* MgYNi2Ga2 (P-3m1): PBEsol (remark: without LO-TO splitting) highest phonon wavenumber at q = 0 (without LO–TO splitting) 289 1/cm
* CaPtIn5 (P4/mmm): PET-OMat-S (machine-learned potential) stiffness matrix element C44 22.62 GPa, VRH Poisson's ratio 0.311, polycrystalline P-wave velocity 3.325 km/s, vt (polycrystal) 1.741 km/s, Debye characteristic temperature from elastic data 199.7 K
* rutile SnO2 (P42/mnm), +3% shear strain between [001] and [110]: PBEsol strain energy per atom 3.073 meV/atom, shearing stress 2.692 GPa
* PbSnSSe (R3m), +0.8% biaxial strain in the (0001) plane: PBE0-1/3 theoretical E_gap 1.0 eV